Computed values

| Crystal | System | Theory | Remark | Number of electrons the electrode gains from the defect, from Bader analysis | d(C–Ti), shortest bond of the C atom [angstrom] | Bader charge of the C atom [e] |
|---|---|---|---|---|---|---|
| TiN(001)/m-HfO<sub>2</sub>(010)/TiN(001) stack with an interstitial C | interface #1, 2.1 Å from the electrode's outermost atomic layer, 9.4×10¹³/cm² | r²SCAN | one site in one model; the defect moves or rebonds away from this site; includes another atom's leaving its site | -1.58 | 1.95 | -1.79 |